According to r2SCAN+rVV10, P-3m1 Ag2BaS2(10-11) on P63/mmc Na3P(0001), fit 2 has a work of separation W_sep of 0.799 J/m^2, a shortest film–substrate distance of 2.38 Å and an interfacial dipole shift of 1.04 eV.

According to r2SCAN+rVV10, a Li (100) (Im-3m)/Pd4Se (001) (P-42_1c) junction, coincidence cell 4 has a work of separation W_sep of 2.90 J/m^2, a shortest film–substrate distance of 2.40 Å and a Φ(Li) − Φ(Pd4Se) of -1.71 eV.

According to r2SCAN+rVV10, a Mg2GeO4 (111) (Fd-3m)/Ba5Nb4O15 (0001) (P-3m1) junction has a work of separation W_sep of 2.40 J/m^2, a shortest film–substrate distance of 1.92 Å and an interfacial dipole shift of 0.154 eV.

At the r2SCAN+rVV10 level, Pm-3m TbMg(100) on P42/mnm RuO2(100), fit 4 shows a work of separation W_sep of 7.87 J/m^2, a shortest film–substrate distance of 1.91 Å and a Φ(TbMg) − Φ(RuO2) of -2.89 eV.

At the r2SCAN+rVV10 level, Pmmm KAuO2(011) on Fd-3m Si(110) shows a work of separation W_sep of 2.61 J/m^2, a shortest film–substrate distance of 1.64 Å and an interfacial dipole shift of -1.05 eV.

At the r2SCAN+rVV10 level, a CdTe (110) (F-43m)/PbBi2S4 (001) (Pnma) junction shows a work of separation W_sep of 0.304 J/m^2, a shortest film–substrate distance of 2.58 Å and an interfacial dipole shift of -0.404 eV.

According to r2SCAN+rVV10, a ScPd3 (110) (Pm-3m)/Ga (001) (Cmce) junction has a work of separation W_sep of 3.41 J/m^2, a shortest film–substrate distance of 2.45 Å and a Φ(ScPd3) − Φ(Ga) of 0.280 eV.

According to r2SCAN+rVV10, a C (100) (Fd-3m)/BaTe (100) (Fm-3m) junction has a work of separation W_sep of 0.621 J/m^2, a shortest film–substrate distance of 3.21 Å and an interfacial dipole shift of 1.01 eV.

At the r2SCAN+rVV10 level, P4/nmm LaOF(100) on F-43m GaAs(110) shows a work of separation W_sep of 1.28 J/m^2, a shortest film–substrate distance of 1.94 Å and an interfacial dipole shift of -2.84 eV.

According to r2SCAN+rVV10, a Se (10-10) (P3_121)/CuInS2 (110) (I-42d) junction, coincidence cell 2 has a work of separation W_sep of 0.309 J/m^2, a shortest film–substrate distance of 2.38 Å and an interfacial dipole shift of -0.102 eV.

At the r2SCAN+rVV10 level, Pm-3m ThRh3(110) on Cmce P(010) (remark: this method failed a lab check: work of separation) shows a work of separation W_sep of 3.43 J/m^2.

According to r2SCAN+rVV10, a Ta2C (0001) (P-3m1)/Cu2ZnGeS4 (001) (I-42m) junction (remark: this method failed a lab check: work of separation) has a work of separation W_sep of 3.22 J/m^2.